According to r²SCAN+U, Ba2FeO6Rh [Fm-3m, no. 225] has a real part of the dielectric function at 633 nm of 3.6 and an ε″(633 nm) of 5.7.
According to DFT (r2SCAN), Cu4Si2Y3 [P-62m, no. 189] has a real part of the dielectric function at 633 nm of 4.4 and an ε″(633 nm) of 15.
At the r²SCAN+rVV10 level, As3Sb2TeY6 [C2/m, no. 12] shows a real part of the dielectric function at 633 nm of 9.6 and an ε″(633 nm) of 9.1.
According to DFT (r2SCAN), CuPt5Sc4 [P4/mmm, no. 123] has a real part of the dielectric function at 633 nm of -2.3 and an ε″(633 nm) of 11.
According to DFT (r2SCAN), AgMgRh [P3m1, no. 156] has a real part of the dielectric function at 633 nm of -3.0 and an ε″(633 nm) of 19.
At the DFT (r2SCAN) level, Ag8Al4Zn [C2/m, no. 12] shows a real part of the dielectric function at 633 nm of -15 and an ε″(633 nm) of 18.
At the DFT (r2SCAN) level, La3Zn8Ga3 [C2/m] shows a real part of the dielectric function at 633 nm of -8.3 and an ε″(633 nm) of 27.
At the DFT (r2SCAN) level, LaIn2Ge [P4/mmm] shows a real part of the dielectric function at 633 nm of -17 and an ε″(633 nm) of 22.